Computed values

the La₄PTe₂S(111) surface (space group P2/m) (outermost layer 2 La, subsurface PTe₂S) was studied in r2SCAN+rVV10, where its outward relaxation of surface La atoms relative to the slab center equals -0.20 angstrom.

Within r2SCAN, the Ti₄CrC₅(101̄1) surface (space group R3̄m) (outermost layer half a layer of Ti, subsurface half a layer of C, Ti, C, half a layer of Ti and C) is found to have an outward relaxation of surface Ti atoms relative to the slab center of -0.12 angstrom.

Within r2SCAN+U, the BaLa₂Cr₂TiO₉(110) surface (space group Cmmm) (outermost layer half a layer of BaO, subsurface CrO₂) is found to have an outward relaxation of surface O atoms relative to the slab center of -0.49 angstrom and an outward relaxation of surface Ba atoms relative to the slab center of -0.05 angstrom.

Within r2SCAN+U+rVV10, the Mn(OH)Cl(100) surface (space group Pnma) (outermost layer OHCl, subsurface Mn) is found to have an outward relaxation of surface O atoms relative to the slab center of -0.06 angstrom, an outward relaxation of surface Cl atoms relative to the slab center of 0.12 angstrom and an outward relaxation of surface H atoms relative to the slab center of 0.31 angstrom.

the Sc₅TiN₆(131) surface (space group C2/m) (outermost layer Sc₅TiN₆, subsurface Sc₅TiN₆) was studied in r2SCAN, where its outward relaxation of surface N atoms relative to the slab center equals -0.03 angstrom, its outward relaxation of surface Sc atoms relative to the slab center equals -0.05 angstrom and its outward relaxation of surface Ti atoms relative to the slab center equals -0.20 angstrom.

Within r2SCAN, the Ag₅(PO₄)Te(001) surface (space group P4/nmm) (outermost layer Te, subsurface 4 Ag) is found to have an outward relaxation of surface Te atoms relative to the slab center of 0.04 angstrom.

The (001) surface of C8H6Br2Cl2CuN4 (space group P21/c) (ending in H (out of NH) over C, N (out of NH), H, C, C, Cl, NBr, C, CuH2, C, NBr, Cl, C, C, H, NH, C, C, NH and H) was studied in r2SCAN+rVV10, where its outward relaxation of surface H atoms relative to the slab center equals 0.05 angstrom.

Within r2SCAN, the (121) surface of Lu3Cu4Si4 (space group Immm) (ending in Cu over Si) is found to have an outward relaxation of surface Cu atoms relative to the slab center of -0.23 angstrom.

The (021) surface of C6H4AgN5 (space group P-1) (ending in H over AgCNH2) was studied in r2SCAN+rVV10, where its outward relaxation of surface H atoms relative to the slab center equals 0.09 angstrom.

The (110) surface of Y5Ru2 (space group C2/c) (ending in Y over Ru) was studied in r2SCAN, where its outward relaxation of surface Y atoms relative to the slab center equals -0.46 angstrom.

the Zr₂Fe₃Ge(101̄0) surface (space group P6₃/mmc) (outermost layer half a layer of Ge, subsurface 2 Fe) was studied in r2SCAN, where its outward relaxation of surface Ge atoms relative to the slab center equals -0.16 angstrom.

Within r2SCAN, the (210) surface of NbCrP (space group Pnma) (ending in P over Nb) is found to have an outward relaxation of surface P atoms relative to the slab center of 0.00 angstrom.

Within r2SCAN, the La₃RhO₆(101̄1) surface (space group R3̄) (outermost layer half a layer of Rh, subsurface 2 O) is found to have an outward relaxation of surface Rh atoms relative to the slab center of -0.70 angstrom.

the cubic AlF₃(100) surface (outermost layer half a layer of F, subsurface AlF₂) was studied in r2SCAN, where its outward relaxation of surface F atoms relative to the slab center equals 0.05 angstrom.

Within r2SCAN, the KNaMoO₂F₄(111) surface (space group P4/nmm) (outermost layer O, subsurface MoF₃) is found to have an outward relaxation of surface O atoms relative to the slab center of 0.86 angstrom.

the C15 SrPd₂(100) surface (outermost layer half a layer of Pd, subsurface Sr) was studied in r2SCAN, where its outward relaxation of surface Pd atoms relative to the slab center equals -0.22 angstrom.

Within r2SCAN, the alpha-Ti₂Se(100) surface (outermost layer Se, subsurface TiSe) is found to have an outward relaxation of surface Se atoms relative to the slab center of 0.03 angstrom.

Within r2SCAN, the BaSc₄Si₅O₁₇(010) surface (space group P2₁/m) (outermost layer half a layer of O, subsurface ScO) is found to have an outward relaxation of surface O atoms relative to the slab center of 0.04 angstrom.

the BaMg₂Ge₂(001) surface (space group I4/mmm) (outermost layer half a layer of Ba, subsurface Ge) was studied in r2SCAN, where its outward relaxation of surface Ba atoms relative to the slab center equals -0.09 angstrom.

the Mo₂C(101̄0) surface (space group P3̄1m) (outermost layer half a layer of Mo₂C, subsurface Mo₂C) was studied in r2SCAN, where its outward relaxation of surface C atoms relative to the slab center equals 0.00 angstrom and its outward relaxation of surface Mo atoms relative to the slab center equals -0.25 angstrom.

the RhSiTe(100) surface (space group P2₁/c) (outermost layer Te, subsurface Rh) was studied in r2SCAN, where its outward relaxation of surface Te atoms relative to the slab center equals 0.15 angstrom.

the cubic Zn₃N₂(111) surface (outermost layer 3 Zn, subsurface 6 Zn, 3 Zn and 6 N) was studied in r2SCAN, where its outward relaxation of surface Zn atoms relative to the slab center equals -0.28 angstrom.

The (010) surface of BiCuW2O8 (space group P-1) (ending in half a plane of BiCu over O) was studied in r2SCAN, where its outward relaxation of surface Bi atoms relative to the slab center equals -0.37 angstrom and its outward relaxation of surface Cu atoms relative to the slab center equals -1.13 angstrom.

Within r2SCAN, the (103) surface of Pd2Ag (space group I4/mmm) (ending in Pd2Ag over Pd2Ag) is found to have an outward relaxation of surface Pd atoms relative to the slab center of -0.05 angstrom and an outward relaxation of surface Ag atoms relative to the slab center of 0.07 angstrom.

Within r2SCAN, the (110) surface of Ba₅Ru₂O₉(O₂) (space group C2/c) (outermost layer Ba (out of Ba₃Ru₂), subsurface O, half a layer of O, 2 O, Ba₂Ru₂ (out of Ba₃Ru₂) and 2 O) is found to have an outward relaxation of surface Ba atoms relative to the slab center of -0.33 angstrom.

Within r2SCAN, the Y₂GeO₅(101̄) surface (space group C2/c) (outermost layer O, subsurface O and Y) is found to have an outward relaxation of surface O atoms relative to the slab center of -0.12 angstrom.

Within r2SCAN, the (001) surface of Ho2ZnS4 (space group Pnma) (ending in Zn over half a plane of S, S and 4 Ho) is found to have an outward relaxation of surface Zn atoms relative to the slab center of -0.35 angstrom.

Within r2SCAN, the LaScCu₂Si₂(101̄2) surface (space group P3̄m1) (outermost layer Si, subsurface Cu) is found to have an outward relaxation of surface Si atoms relative to the slab center of -0.18 angstrom.

Within r2SCAN+rVV10, the TlI-type SnS(010) surface (outermost layer Sn, subsurface S) is found to have an outward relaxation of surface Sn atoms relative to the slab center of 0.02 angstrom.

The (100) surface of Sr2BiV3O11 (space group P-1) (ending in half a plane of O over O, half a plane of O and V) was studied in r2SCAN, where its outward relaxation of surface O atoms relative to the slab center equals -0.18 angstrom.

The (11-20) surface of ScRh3Ga2 (space group P-3m1) (ending in ScRh3Ga2 over ScRh3Ga2) was studied in r2SCAN, where its outward relaxation of surface Sc atoms relative to the slab center equals 0.14 angstrom and its outward relaxation of surface Ga atoms relative to the slab center equals 0.09 angstrom.

Within r2SCAN, the Bi₂FeO₆(103) surface (space group P4₂/mnm) (outermost layer O, subsurface 2 O, Bi₂Fe, 2 O, O and O) is found to have an outward relaxation of surface O atoms relative to the slab center of -0.10 angstrom.